Simulation summary

* ZrIrZn5 (P4/mmm, #123): TM theoretical band gap Eg 0.0 eV
* MoAgCl6 (R-3, #148), ε_[1-100] = +2%, uniaxial: HSE06 max. atomic spin moment ms 0.783 Bohr magnetons
* Li2CoCrO4 (C2/m): PET-OMat-S (machine-learned potential) isotropic shear modulus μ (Hill approximation) 69.23 GPa, Young's modulus E in the Hill approximation 176.1 GPa, Voigt-Reuss-Hill Poisson ratio ν_VRH 0.272, longitudinal sound speed in the polycrystalline material 6.994 km/s, shear sound speed (polycrystalline) 3.913 km/s, θD from the mean sound velocity 631.3 K
* Fe7Ni (I4/mmm, #139): N12 magnetic moment 2.2 μB per atom
* Ba2VInAl2S8 (P-42m, #111): PBEsol bulk modulus B 34 GPa
* Al2B5N4As3 (Imm2, #44): r²SCAN electronic density of states near the Fermi level (within about 0.4 eV) 0.133 states/eV per atom
* Ga4AlAs2Sb3 (Imm2, #44), under biaxial strain of +1% in the (100) plane: PBEsol volume 27 Å³/atom
* InAlSe2 (P4/mmm, #123): PBEsol heat of formation -0.4 eV/atom
* Cs2UO4 (I4/mmm, #139), under biaxial strain of +0.75% in the (001) plane: PBEsol (remark: without LO-TO splitting) highest-frequency Γ mode without LO–TO splitting 668 cm⁻¹
* CaLaGdCu6 (P6/mmm): r²SCAN volume 19 Å³/atom
* La5Ag4Al (P4/mmm, #123): AM05 (remark: doubtful: it includes the strain energy of another functional's geometry) heat of formation -0.2 eV/atom
* Mn2Cl2BrI (Cm), spins 120° spiral: HSE06 theoretical band gap Eg 3.5 eV